Calculated properties

Formula; Symmetry; Case; Theory; Remark; Result
4H-silicon carbide; -; substitutional Au on the Si site (AuSi), 4H polytype, hexagonal (h) Si site, charge -1, 2 unpaired electrons, no free-carrier scattering, 1e20 defects/cm³; PBEsol (partly with r²SCAN force constants) + T-matrix and Boltzmann transport; "the same calculation in r2SCAN missed its lab check on dopants that give free carriers; the defect's scattering is probably a little low; leaves out scattering by the defect's spin or reorientation; from a small supercell, whose images affect the defect strongly; rough, as its distortion may be an artifact of one k-point; the force constants are rough; sensitive to a small gap between the defect's levels"; "mean defect-induced phonon scattering rate at 2 THz 53 ns⁻¹; mean defect-induced phonon scattering rate at 3 THz 430 ns⁻¹; mean defect-induced phonon scattering rate at 4 THz 74 ns⁻¹; mean defect-induced phonon scattering rate at 6 THz 130 ns⁻¹; mean defect-induced phonon scattering rate at 8 THz 150 ns⁻¹; mean defect-induced phonon scattering rate at 12 THz 120 ns⁻¹"
beta-gallium(III) oxide; -; V_O, threefold (two octahedral Ga neighbors) O site, neutral, 1e20 defects/cm³; HSE06 (partly with r²SCAN force constants) + T-matrix and Boltzmann transport; "the same calculation in r2SCAN missed its lab check; the longest shear waves are probably too slow; a lower structure may have been missed; this charge state may not be the stable one"; mean defect-induced phonon scattering rate at 1 THz 11 ns⁻¹
wurtzite gallium nitride; #186; H interstitial defect (Hᵢ), charge -1, no free-carrier scattering, 1e20 defects/cm³; r²SCAN + T-matrix and Boltzmann transport; "this method missed its lab check on dopants that give free carriers; the defect's scattering is probably a little low"; "mean defect-induced phonon scattering rate at 1 THz 0.062 ns⁻¹; mean defect-induced phonon scattering rate at 1.5 THz 0.31 ns⁻¹; mean defect-induced phonon scattering rate at 2 THz 1.0 ns⁻¹; mean defect-induced phonon scattering rate at 3 THz 7.3 ns⁻¹; mean defect-induced phonon scattering rate at 4 THz 56 ns⁻¹; mean defect-induced phonon scattering rate at 6 THz 29 ns⁻¹"
w-aluminum nitride; -; substitutional P on the N site (PN), neutral, 1e20 defects/cm³; r²SCAN + T-matrix and Boltzmann transport; this method missed its lab check; "mean defect-induced phonon scattering rate at 2 THz 0.29 ns⁻¹; mean defect-induced phonon scattering rate at 3 THz 2.2 ns⁻¹; mean defect-induced phonon scattering rate at 4 THz 13 ns⁻¹; mean defect-induced phonon scattering rate at 6 THz 190 ns⁻¹; mean defect-induced phonon scattering rate at 8 THz 96 ns⁻¹; mean defect-induced phonon scattering rate at 12 THz 78 ns⁻¹"
zinc-blende gallium arsenide; -; substitutional Pd on the Ga site (PdGa), charge -1, no free-carrier scattering, 1e20 defects/cm³; HSE06 (partly with r²SCAN force constants) + T-matrix and Boltzmann transport; "the same calculation in r2SCAN missed its lab check on dopants that give free carriers; the defect's scattering is probably a little low; rough, as its electronic state depends on the k-points; rough, as an atom is too loosely held to be harmonic; the force constants are rough"; "mean defect-induced phonon scattering rate at 0.5 THz 0.35 ns⁻¹; mean defect-induced phonon scattering rate at 1 THz 5.1 ns⁻¹; mean defect-induced phonon scattering rate at 1.5 THz 39 ns⁻¹; mean defect-induced phonon scattering rate at 2 THz 80 ns⁻¹; mean defect-induced phonon scattering rate at 3 THz 55 ns⁻¹; mean defect-induced phonon scattering rate at 4 THz 14 ns⁻¹"
zinc-blende AsB; -; copper substitutional on boron, defects of charge -2 at 1 × 10²⁰ cm⁻³, no scattering by free electrons or holes; PBEsol (partly with r²SCAN force constants) + T-matrix and Boltzmann transport; the same calculation in r2SCAN missed its lab check on dopants that give free carriers; "mean defect-induced phonon scattering rate at 1.5 THz 0.49 ns⁻¹; mean defect-induced phonon scattering rate at 2 THz 2.3 ns⁻¹; mean defect-induced phonon scattering rate at 3 THz 120 ns⁻¹; mean defect-induced phonon scattering rate at 4 THz 90 ns⁻¹; mean defect-induced phonon scattering rate at 6 THz 57 ns⁻¹; mean defect-induced phonon scattering rate at 8 THz 38 ns⁻¹"
B1 magnesium oxide; -; substitutional Ge on the Mg site (GeMg), neutral, 1e20 defects/cm³; PBEsol (partly with r²SCAN force constants) + T-matrix and Boltzmann transport; the same calculation in r2SCAN missed its lab check; "mean defect-induced phonon scattering rate at 2 THz 0.65 ns⁻¹; mean defect-induced phonon scattering rate at 3 THz 5.7 ns⁻¹; mean defect-induced phonon scattering rate at 4 THz 80 ns⁻¹; mean defect-induced phonon scattering rate at 6 THz 95 ns⁻¹; mean defect-induced phonon scattering rate at 8 THz 91 ns⁻¹; mean defect-induced phonon scattering rate at 12 THz 130 ns⁻¹"
beta-Si3N4; P63/m; Mg on Si's site, neutral, 2 unpaired electrons, 1e20 defects/cm³; HSE06 (partly with r²SCAN force constants) + T-matrix and Boltzmann transport; "the same calculation in r2SCAN missed its lab check; leaves out scattering by the defect's spin or reorientation; this method makes the pure crystal's conductivity far too high; the force constants are rough"; "mean defect-induced phonon scattering rate at 2 THz 3.8 ns⁻¹; mean defect-induced phonon scattering rate at 3 THz 42 ns⁻¹; mean defect-induced phonon scattering rate at 4 THz 85 ns⁻¹; mean defect-induced phonon scattering rate at 6 THz 340 ns⁻¹; mean defect-induced phonon scattering rate at 8 THz 220 ns⁻¹; mean defect-induced phonon scattering rate at 12 THz 170 ns⁻¹"
baddeleyite-type hafnia; -; substitutional Al on the Hf site (AlHf), charge -1, no free-carrier scattering, 1e20 defects/cm³; PBEsol (partly with r²SCAN force constants) + T-matrix and Boltzmann transport; "the same calculation in r2SCAN missed its lab check on dopants that give free carriers; the defect's scattering is probably a little low; the host's anharmonic force constants fit less well than usual"; "mean defect-induced phonon scattering rate at 1.5 THz 3.6 ns⁻¹; mean defect-induced phonon scattering rate at 2 THz 12 ns⁻¹; mean defect-induced phonon scattering rate at 3 THz 51 ns⁻¹; mean defect-induced phonon scattering rate at 4 THz 68 ns⁻¹; mean defect-induced phonon scattering rate at 6 THz 76 ns⁻¹; mean defect-induced phonon scattering rate at 8 THz 110 ns⁻¹"
ZnInGaO4; R3m; interstitial Mg, ordered model, charge +2, no free-carrier scattering, 1e20 defects/cm³; PBEsol (partly with r²SCAN force constants) + T-matrix and Boltzmann transport; "the same calculation in r2SCAN missed its lab check on dopants that give free carriers; the defect's scattering is probably a little low; the real, disordered material conducts heat much less well"; "mean defect-induced phonon scattering rate at 0.5 THz 0.028 ns⁻¹; mean defect-induced phonon scattering rate at 1 THz 0.37 ns⁻¹; mean defect-induced phonon scattering rate at 1.5 THz 2.2 ns⁻¹; mean defect-induced phonon scattering rate at 2 THz 11 ns⁻¹; mean defect-induced phonon scattering rate at 3 THz 110 ns⁻¹; mean defect-induced phonon scattering rate at 4 THz 120 ns⁻¹"
cubic boron nitride; -; substitutional As on the B site (AsB), neutral, 1e20 defects/cm³; HSE06 (partly with r²SCAN force constants) + T-matrix and Boltzmann transport; "the same calculation in r2SCAN missed its lab check; from a small supercell, whose images affect the defect strongly"; "mean defect-induced phonon scattering rate at 3 THz 1.1 ns⁻¹; mean defect-induced phonon scattering rate at 4 THz 4.8 ns⁻¹; mean defect-induced phonon scattering rate at 6 THz 120 ns⁻¹; mean defect-induced phonon scattering rate at 8 THz 430 ns⁻¹; mean defect-induced phonon scattering rate at 12 THz 230 ns⁻¹; mean defect-induced phonon scattering rate at 16 THz 170 ns⁻¹"
ZB indium arsenide; -; V_As, charge +1, no free-carrier scattering, 1e20 defects/cm³; HSE06 (partly with r²SCAN force constants) + T-matrix and Boltzmann transport; "the same calculation in r2SCAN missed its lab check on dopants that give free carriers; the defect's scattering is probably a little low; a lower structure may have been missed; this charge state may not be the stable one"; "mean defect-induced phonon scattering rate at 0.5 THz 0.56 ns⁻¹; mean defect-induced phonon scattering rate at 1 THz 38 ns⁻¹; mean defect-induced phonon scattering rate at 1.5 THz 65 ns⁻¹; mean defect-induced phonon scattering rate at 2 THz 77 ns⁻¹"
zinc-blende BP; F-43m; Hf on B's site, charge +1, Hf relaxed off the site, no free-carrier scattering, 1e20 defects/cm³; HSE06 (partly with r²SCAN force constants) + T-matrix and Boltzmann transport; "the same calculation in r2SCAN missed its lab check on dopants that give free carriers; from a small supercell, whose images affect the defect strongly"; "mean defect-induced phonon scattering rate at 1.5 THz 1.8 ns⁻¹; mean defect-induced phonon scattering rate at 2 THz 9.6 ns⁻¹; mean defect-induced phonon scattering rate at 3 THz 610 ns⁻¹; mean defect-induced phonon scattering rate at 4 THz 170 ns⁻¹; mean defect-induced phonon scattering rate at 6 THz 120 ns⁻¹; mean defect-induced phonon scattering rate at 8 THz 170 ns⁻¹"
carbon; #227; O interstitial defect (Oᵢ), neutral, 1e20 defects/cm³; HSE06 (partly with r²SCAN force constants) + T-matrix and Boltzmann transport; "the same calculation in r2SCAN missed its lab check; from a small supercell, whose images affect the defect strongly"; "mean defect-induced phonon scattering rate at 4 THz 42 ns⁻¹; mean defect-induced phonon scattering rate at 6 THz 0.86 ns⁻¹; mean defect-induced phonon scattering rate at 8 THz 2.3 ns⁻¹; mean defect-induced phonon scattering rate at 12 THz 38 ns⁻¹; mean defect-induced phonon scattering rate at 16 THz 74 ns⁻¹; mean defect-induced phonon scattering rate at 24 THz 79 ns⁻¹"
zinc-blende aluminum antimonide; -; substitutional As on the Sb site (AsSb), neutral, 1e20 defects/cm³; PBEsol (partly with r²SCAN force constants) + T-matrix and Boltzmann transport; the same calculation in r2SCAN missed its lab check; "mean defect-induced phonon scattering rate at 0.5 THz 0.016 ns⁻¹; mean defect-induced phonon scattering rate at 1 THz 0.37 ns⁻¹; mean defect-induced phonon scattering rate at 1.5 THz 5.9 ns⁻¹; mean defect-induced phonon scattering rate at 2 THz 34 ns⁻¹; mean defect-induced phonon scattering rate at 3 THz 62 ns⁻¹"
zinc-blende InP; F-43m; I on P's site, charge +2, no free-carrier scattering, 1e20 defects/cm³; r²SCAN + T-matrix and Boltzmann transport; "this method missed its lab check on dopants that give free carriers; the defect's scattering is probably a little low"; "mean defect-induced phonon scattering rate at 0.5 THz 0.12 ns⁻¹; mean defect-induced phonon scattering rate at 1 THz 5.2 ns⁻¹; mean defect-induced phonon scattering rate at 1.5 THz 110 ns⁻¹; mean defect-induced phonon scattering rate at 2 THz 65 ns⁻¹; mean defect-induced phonon scattering rate at 3 THz 80 ns⁻¹"
diamond-cubic germanium; -; substitutional Te impurity (TeGe), charge +2, no free-carrier scattering, 1e20 defects/cm³; r²SCAN + T-matrix and Boltzmann transport; this method missed its lab check on dopants that give free carriers; "mean defect-induced phonon scattering rate at 0.5 THz 0.019 ns⁻¹; mean defect-induced phonon scattering rate at 1 THz 0.41 ns⁻¹; mean defect-induced phonon scattering rate at 1.5 THz 4.5 ns⁻¹; mean defect-induced phonon scattering rate at 2 THz 45 ns⁻¹; mean defect-induced phonon scattering rate at 3 THz 23 ns⁻¹; mean defect-induced phonon scattering rate at 4 THz 17 ns⁻¹"
zinc-blende Ge₀.₅Si₀.₅; -; substitutional Br on the Ge site (BrGe), ordered model, charge +1, no free-carrier scattering, 1e20 defects/cm³; r²SCAN + T-matrix and Boltzmann transport; "this method missed its lab check on dopants that give free carriers; rough, as its electronic state depends on the k-points; the real, disordered material conducts heat much less well; rough, as an atom is too loosely held to be harmonic"; "mean defect-induced phonon scattering rate at 0.5 THz 0.075 ns⁻¹; mean defect-induced phonon scattering rate at 1 THz 1.5 ns⁻¹; mean defect-induced phonon scattering rate at 1.5 THz 85 ns⁻¹; mean defect-induced phonon scattering rate at 2 THz 100 ns⁻¹; mean defect-induced phonon scattering rate at 3 THz 95 ns⁻¹; mean defect-induced phonon scattering rate at 4 THz 100 ns⁻¹"
α-aluminum oxide; -; substitutional Ba on the Al site (BaAl), charge -1, Ba relaxed off the site, no free-carrier scattering, 1e20 defects/cm³; PBEsol (partly with r²SCAN force constants) + T-matrix and Boltzmann transport; "the same calculation in r2SCAN missed its lab check on dopants that give free carriers; the defect's scattering is probably a little low"; "mean defect-induced phonon scattering rate at 2 THz 3.4 ns⁻¹; mean defect-induced phonon scattering rate at 3 THz 46 ns⁻¹; mean defect-induced phonon scattering rate at 4 THz 410 ns⁻¹; mean defect-induced phonon scattering rate at 6 THz 150 ns⁻¹; mean defect-induced phonon scattering rate at 8 THz 180 ns⁻¹; mean defect-induced phonon scattering rate at 12 THz 260 ns⁻¹"
wurtzite zinc oxide; -; Cu interstitial defect (Cuᵢ), charge +1, no free-carrier scattering, 1e20 defects/cm³; PBEsol (partly with r²SCAN force constants) + T-matrix and Boltzmann transport; "the same calculation in r2SCAN missed its lab check on dopants that give free carriers; the defect's scattering is probably a little low"; "mean defect-induced phonon scattering rate at 1.5 THz 55 ns⁻¹; mean defect-induced phonon scattering rate at 2 THz 58 ns⁻¹; mean defect-induced phonon scattering rate at 3 THz 66 ns⁻¹; mean defect-induced phonon scattering rate at 4 THz 61 ns⁻¹"
zinc-blende aluminum phosphide; #216; substitutional Ge on the Al site (GeAl), charge +1, no free-carrier scattering, 1e20 defects/cm³; r²SCAN + T-matrix and Boltzmann transport; "this method missed its lab check on dopants that give free carriers; the defect's scattering is probably a little low"; "mean defect-induced phonon scattering rate at 1 THz 0.11 ns⁻¹; mean defect-induced phonon scattering rate at 1.5 THz 0.65 ns⁻¹; mean defect-induced phonon scattering rate at 2 THz 2.6 ns⁻¹; mean defect-induced phonon scattering rate at 3 THz 33 ns⁻¹; mean defect-induced phonon scattering rate at 4 THz 62 ns⁻¹; mean defect-induced phonon scattering rate at 6 THz 31 ns⁻¹"
diamond cubic silicon; #227; Cl interstitial defect (Clᵢ), charge +1, no free-carrier scattering, 1e20 defects/cm³; r²SCAN + T-matrix and Boltzmann transport; "this method missed its lab check on dopants that give free carriers; rough, as an atom is too loosely held to be harmonic"; "mean defect-induced phonon scattering rate at 1 THz 0.13 ns⁻¹; mean defect-induced phonon scattering rate at 1.5 THz 1.4 ns⁻¹; mean defect-induced phonon scattering rate at 2 THz 1.4 ns⁻¹; mean defect-induced phonon scattering rate at 3 THz 27 ns⁻¹; mean defect-induced phonon scattering rate at 4 THz 89 ns⁻¹; mean defect-induced phonon scattering rate at 6 THz 76 ns⁻¹"
rutile tin dioxide; -; substitutional Si on the Sn site (SiSn), neutral, 1e20 defects/cm³; r²SCAN + T-matrix and Boltzmann transport; this method missed its lab check; "mean defect-induced phonon scattering rate at 1.5 THz 0.91 ns⁻¹; mean defect-induced phonon scattering rate at 2 THz 2.8 ns⁻¹; mean defect-induced phonon scattering rate at 3 THz 16 ns⁻¹; mean defect-induced phonon scattering rate at 4 THz 44 ns⁻¹; mean defect-induced phonon scattering rate at 6 THz 92 ns⁻¹; mean defect-induced phonon scattering rate at 8 THz 110 ns⁻¹"
wurtzite beryllium oxide; -; substitutional P on the Be site (PBe), charge +3, no free-carrier scattering, 1e20 defects/cm³; HSE06 (partly with r²SCAN force constants) + T-matrix and Boltzmann transport; "the same calculation in r2SCAN missed its lab check on dopants that give free carriers; the defect's scattering is probably a little low; from a small supercell, whose images affect the defect strongly; the force constants are rough"; "mean defect-induced phonon scattering rate at 3 THz 1.1 ns⁻¹; mean defect-induced phonon scattering rate at 4 THz 4.5 ns⁻¹; mean defect-induced phonon scattering rate at 6 THz 53 ns⁻¹; mean defect-induced phonon scattering rate at 8 THz 260 ns⁻¹; mean defect-induced phonon scattering rate at 12 THz 190 ns⁻¹; mean defect-induced phonon scattering rate at 16 THz 190 ns⁻¹"